First-principles data

Compound	Symmetry	Functional	Result
scandium cobalt telluride (Sc5Co2Te)	I4/mcm	DFT-r2SCAN	electrons per atom (filled shells, Te 5p) 4.6; band centre from the Fermi level (filled shells, Te 5p) -4.62 eV
calcium zirconium arsenide (CaZrAs2)	R3m	DFT-r2SCAN	permittivity at 633 nm (ε1) 0.81; permittivity at 633 nm (ε2) 8.0